| compound | space group | theory | net magnetic moment [μB per atom] |
|---|---|---|---|
| Mn5PtC2 | Immm | r2SCAN | 1.98 |